InGaZnO4 in a low-density amorphous state at 5.24 g/cm³, In atom (bonded to 5 O and 1 H; to 6 O without the defect; 2.19 Å from the defect) at an O vacancy holding two H (charge +2; as one H on metal and a hydroxyl; the missing O was bonded to 2 In and 2 Zn; nearest metals In at 2.0 Å, In at 2.2 Å, Zn at 2.2 Å, Zn at 2.3 Å and Ga at 3.4 Å); LAK on r2SCAN geometries (remark: such values missed their lab check, which had only other elements; a learned potential made the glass; the sign means little, as η is near 1); ¹¹⁵In quadrupolar coupling constant C_Q: 256 MHz